DFT results

Crystal & Symmetry & Method & Remark & Computed band gap [eV] & experimental value \\
\hline
GeTe & P3m1 & DFT-HSE06 & doubtful & 0.23 & GeTe (amorphous): optical gap 0.7 eV (298 K, Tauc gap) \\